Computed values

When the (210) facet of CaO2 in Pna21 (O-terminated, with Ca beneath) is calculated with r2SCAN meta-GGA, the surface energy per unit area is 0.78 J/m2. We ran r2SCAN+rVV10 on the (100) surface of Ba2ZnSe3 in Pnma (ending in half a plane of Ba over Se) and found that its surface energy per unit area is 0.76 J/m2. When the (100) facet of La4N2Se3 in C2/c (terminated by half a layer of Se, with Se and La beneath) is calculated with r2SCAN+rVV10, the surface energy per unit area is 0.76 J/m2. We ran r2SCAN+rVV10 on the (010) surface of In4Te3Se in P2/c (ending in In2Te2 over In2TeSe) and found that its surface energy per unit area is 0.41 J/m2. We ran r2SCAN+rVV10 on the (100) facet of Cs3BiO3 in P213 (O-terminated, with Cs, BiO and Cs2O beneath) and found that its surface energy per unit area is 0.46 J/m2. When the (01-1) surface of Co(C4H6N8)(N3)2 in P-1 (ending in HN3 over CHN3) is calculated with r2SCAN+rVV10, the surface energy per unit area is 0.19 J/m2. When the (001) facet of TmBi2O4Br in P4/mmm (terminated by half a layer of Br, with Bi beneath) is calculated with r2SCAN meta-GGA, the surface energy per unit area is 0.36 J/m2. When the (10-10) facet of TmMn2 in P63/mmc (Tm2Mn-terminated, with Mn beneath) is calculated with r2SCAN meta-GGA, the surface energy per unit area is 1.38 J/m2. We ran r2SCAN meta-GGA on the (101) facet of U2O2Te in I4/mmm (U-terminated, with O beneath) and found that its surface energy per unit area is 0.83 J/m2. When the (101) facet of NiGa5 in I4/mcm (terminated by half a layer of Ga, with Ga beneath) is calculated with r2SCAN meta-GGA, the surface energy per unit area is 0.89 J/m2. We ran r2SCAN meta-GGA on the (110) facet of Mg3ZnO4 in P4/mmm (Mg3ZnO4-terminated, with Mg3ZnO4 beneath) and found that its surface energy per unit area is 1.02 J/m2. When the (001) surface of Ti2Rh in I4/mmm (ending in half a plane of Rh over Ti) is calculated with r2SCAN meta-GGA, the surface energy per unit area is 2.36 J/m2. When the (0001) surface of hexagonal Li2O2 in P63/mmc (ending in half a plane of Li over O) is calculated with r2SCAN meta-GGA, the surface energy per unit area is 0.97 J/m2. We ran r2SCAN meta-GGA on the (112) facet of BaAu2Sn2 in P4/nmm (AuSn-terminated, with Ba2Au2Sn2 beneath) and found that its surface energy per unit area is 0.63 J/m2. We ran r2SCAN meta-GGA on the (110) facet of ThAu in Cmcm (Au-terminated, with Th beneath) and found that its surface energy per unit area is 1.19 J/m2. When the (010) surface of Ag2ZnI4 in Pmn21 (ending in 2 I over Zn) is calculated with r2SCAN+rVV10, the surface energy per unit area is 0.27 J/m2.